Computed values

bare cubic TaN(100), distorted, surface Ta atom (bonded to 5 N, and to Cl of the adsorbate; 0.7 Å below the adsorbate-free surface's top heavy atom; one of 2 alike) beside intact adsorbed MoO2Cl2, coverage 0.65 per nm²; r2SCAN ΔSCF on r2SCAN+rVV10 geometries (remark: its lab check passed, but had no case like this; the thin slab distorts; the surface is metastable, as it has a lower form; the slab is probably too thin, so it may be 0.4 eV off; its calibration, in a metal, may not carry over); core-level Ta 4f7/2 binding energy (from the Fermi level, calibrated to one measured line) 24.12 eV